Calculated properties

Mn2Hg2SeTe3 (P3m1) by DFT (PBEsol) (remark: not the ground state) -> bulk modulus 43 GPa
Hf3ZrN2S2 (P3m1) by DFT (PBEsol) -> bulk modulus 196 GPa